First-principles data

trigonal CdSiCS (P3m1, trigonal) / GW (G₀W₀@PBEsol) / computed band gap 1.5 eV